DFT results

Q: What does DFT (r2SCAN) give for Ti6Rh7Ga16 intermetallic [Fm-3m, cubic]?
A: The permittivity at 633 nm (ε1) is -4.8 and the permittivity at 633 nm (ε2) is 25.